Crystal	Symmetry	Case	Method	Remark	Result
4H-carborundum	-	nearest-neighbor Sc_{Si}–F_{C} pair, 4H polytype, charge +1, spin 1/2, on the hexagonal site of C and the quasi-cubic site of Si, about Cs symmetry, nucleus: Si with 4 C at 1.87 to 1.90 Å, 2.92 Å from the atom with the most spin, mean of 2 alike	PBEsol on HSE06 geometries	-	site spin magnetisation (Voronoi-cell integration) 0.019 electrons
hexagonal La2O3	P-3m1	Al on La's site next to Zr on La's site, charge 0, spin 1/2, about Cs symmetry, nucleus: La with 7 O at 2.40 to 2.65 Å, 4.01 Å from the atom with the most spin, mean of 2 alike	DFT-HSE06	this charge is never the stable one	site spin magnetisation (Voronoi-cell integration) 0.004 electrons; integrated d spin density inside the atomic PAW sphere 0.002 electrons; f-electron spin density integrated over the atomic PAW sphere 0.001 electrons
monoclinic hafnium(IV) oxide	P2₁/c	nearest-neighbor Ta_{Hf}–Mg_{Hf} pair, charge 0, spin 1/2, about C1 symmetry, nucleus: Hf with 7 O at 2.04 to 2.23 Å, 2.23 Å from the atom with the most spin	DD-PBE0 on HSE06 geometries	this charge is never the stable one	site spin magnetisation (Voronoi-cell integration) -0.011 electrons
m-zirconium(IV) oxide	-	nearest-neighbor Oᵢ–Ti_{Zr} pair, charge +1, spin 1/2, about C1 symmetry, nucleus: Ti with 7 O at 1.87 to 2.35 Å, part of the defect, 2.98 Å from the atom with the most spin	DFT-HSE06	-	site spin magnetisation (Voronoi-cell integration) -0.006 electrons; p-projected spin magnetization within the atom's PAW sphere -0.001 electrons; integrated d spin density inside the atomic PAW sphere -0.007 electrons
disilicon dinitride oxide (Si₂N₂O)	Cmc2₁	nearest-neighbor P_{Si}–C_{N} pair, charge -1, spin 1/2, about C1 symmetry, nucleus: Si with 1 O at 1.63 Å and 3 N at 1.73 to 1.75 Å, 2.99 Å from the atom with the most spin	r2SCAN on HSE06 geometries	this charge is never the stable one	site spin magnetisation (Voronoi-cell integration) 0.005 electrons
β-trisilicon tetranitride	-	nearest-neighbor Hf_{Si}–C_{Si} pair, charge -3, spin 1/2, about C1 symmetry, nucleus: Si with 4 N at 1.70 to 1.74 Å, 2.6 Å from the atom with the most spin	PBEsol on HSE06 geometries	-	site spin magnetisation (Voronoi-cell integration) 0.021 electrons
cubic Y2O3	Ia-3	interstitial O next to interstitial O, charge -1, spin 1/2, about C1 symmetry, nucleus: Y with 7 O at 2.22 to 2.47 Å, 2.31 Å from the atom with the most spin	DFT-HSE06	this charge is never the stable one	site spin magnetisation (Voronoi-cell integration) 0.009 electrons; s-orbital spin population in the atom's PAW sphere 0.001 electrons; p-projected spin magnetization within the atom's PAW sphere 0.009 electrons; integrated d spin density inside the atomic PAW sphere 0.010 electrons; f-electron spin density integrated over the atomic PAW sphere 0.003 electrons
elemental silicon (Si)	-	nearest-neighbor Oᵢ–Se_{Si} pair, charge +1, spin 1/2, about Cs symmetry, nucleus: Se with 4 Si at 2.43 to 2.59 Å, part of the defect, 2.59 Å from the atom with the most spin	DD-PBE0 on HSE06 geometries	probably depends on the cell's size	site spin magnetisation (Voronoi-cell integration) 0.033 electrons
germanium (Ge)	-	Mg_{Ge} center, at the measured lattice, charge -1, spin 1/2, about Cs symmetry, nucleus: Ge with 4 Ge at 2.45 Å, 3.88 Å from the atom with the most spin, mean of 2 alike	DFT-HSE06	not fully relaxed; probably depends on the cell's size; sensitive to the k-mesh	site spin magnetisation (Voronoi-cell integration) 0.034 electrons; s-orbital spin population in the atom's PAW sphere 0.001 electrons; p-projected spin magnetization within the atom's PAW sphere 0.021 electrons; integrated d spin density inside the atomic PAW sphere 0.001 electrons
α-Al2O3	R-3c	Cr on Al's site, charge +1, spin 1, about C1 symmetry, nucleus: Al with 6 O at 1.83 to 2.02 Å, 2.83 Å from the atom with the most spin	DD-PBE0 on HSE06 geometries	-	site spin magnetisation (Voronoi-cell integration) 0.001 electrons
rutile titanium(IV) oxide	-	Ir_{Ti} center, charge 0, spin 1/2, about C2h symmetry, nucleus: Ti with 6 O at 1.92 to 1.99 Å, 3.59 Å from the atom with the most spin, mean of 4 alike	PBEsol on HSE06 geometries	-	site spin magnetisation (Voronoi-cell integration) 0.010 electrons
ordered Hf₀.₅Zr₀.₅O₂	Pc	nearest-neighbor Si_{Hf}–F_{O} pair, polar orthorhombic phase, Hf and Zr in alternate (001) planes, charge 0, spin 1/2, on the O site with 2 Hf and 1 Zr at a mean 2.11 Å, about C1 symmetry, nucleus: Si with 3 O at 1.68 to 1.72 Å, part of the defect and with the most spin	r2SCAN on HSE06 geometries	this charge is never the stable one	site spin magnetisation (Voronoi-cell integration) 0.595 electrons
zinc blende Si₀.₅Ge₀.₅	F4̄3m	Mnᵢ center, an ordered alloy, charge +2, spin 5/2, about Td symmetry, nucleus: Ge with 4 Si at 2.40 Å, 4.91 Å from the atom with the most spin, mean of 4 alike	r2SCAN on HSE06 geometries	-	site spin magnetisation (Voronoi-cell integration) 0.022 electrons
zinc-blende GaAs	F-43m	N on As's site next to Se on As's site, charge 0, spin 1/2, about Cs symmetry, nucleus: Ga with 1 N at 2.04 Å, 2 As at 2.50 Å and 1 Se at 2.70 Å, with the most spin	DFT-HSE06	this charge is never the stable one; the cell is far too small for this state	site spin magnetisation (Voronoi-cell integration) 0.099 electrons; s-orbital spin population in the atom's PAW sphere 0.075 electrons; p-projected spin magnetization within the atom's PAW sphere 0.004 electrons; integrated d spin density inside the atomic PAW sphere 0.006 electrons
indium monophosphide (InP)	-	In_{P} center, charge +2, spin 1, about C3v symmetry, nucleus: In with 4 P at 2.54 to 2.57 Å, 6.49 Å from the atom with the most spin, mean of 6 alike	PBEsol on HSE06 geometries	the ground state is unsure	site spin magnetisation (Voronoi-cell integration) 0.014 electrons